Calculations on gaseous ScCl2I (name: dichloroiodoscandium) with ωB97M-V//ωB97X-D3(BJ) yield a Sc 3d weight in the excess-electron MO of the relaxed anion of 60 %, a Sc 4s weight in the excess-electron MO of the relaxed anion of 21 %, a share of the attached electron's orbital in the relaxed anion not accounted for by the isolated atoms' occupied shells of 19 % and a r_rms of the extra electron's orbital in the relaxed anion of 1.5 Å.